DFT results

At the SevenNet-l3i5+D3(BJ) (machine-learned potential) level, Sb2SnTeSe4 (space group P1) shows a ΔEf of -0.14 eV/atom.